When Cs$_{2}$Ti$_{4}$O$_{9}$ (space group No. 12) is calculated with r2SCAN+rVV10, the V/N is 14.7 A^3/atom.